1. NiAl [Pm-3m], in uniaxial strain normal to (111), lateral lattice held: DFT-r2SCAN small-strain constrained modulus 355 GPa